Simulation summary

r²SCAN on HSE06 geometries gives the lithium-indium pair (LiGa–InGa) in GaN (charge -1, spin 1/2, about Cs symmetry, nucleus: N with 2 Ga at 1.88 Å, 1 Li at 1.95 Å and 1 In at 2.08 Å, 3.24 Å from the atom with the most spin) a quadrupole coupling eQVzz/h of ¹⁴N of -1.65 MHz and a net spin on the atom (in its Voronoi cell) of 0.068 electrons. r²SCAN on HSE06 geometries gives C on B's site next to Mg on B's site in BN (space group F-43m) (charge -1, spin 1/2, about C1 symmetry, nucleus: N with 1 C at 1.40 Å, 2 B at 1.50 to 1.54 Å and 1 Mg at 1.84 Å, 1.4 Å from the atom with the most spin) (remark: this charge is never the stable one) a quadrupole coupling eQVzz/h of ¹⁴N of -4.48 MHz and a net spin on the atom (in its Voronoi cell) of 0.010 electrons. r²SCAN on HSE06 geometries gives the nitrogen-carbon pair (NO–CN) in sinoite (Si2N2O) (charge +1, spin 1/2, about C1 symmetry, nucleus: N with 1 C at 1.48 Å and 2 Si at 1.71 to 1.87 Å, part of the defect and with the most spin) a quadrupole coupling eQVzz/h of ¹⁴N of -3.21 MHz and a net spin on the atom (in its Voronoi cell) of 0.433 electrons. r²SCAN on HSE06 geometries predicts that Y on Al's site next to a vacancy of N in wurtzite AlN (space group P63mc) (charge -2, spin 1/2, about Cs symmetry, nucleus: N with 4 Al at 1.84 to 1.97 Å, 3.73 Å from the atom with the most spin, mean of 2 alike) has a quadrupole coupling eQVzz/h of ¹⁴N of -0.24 MHz and a net spin on the atom (in its Voronoi cell) of 0.008 electrons.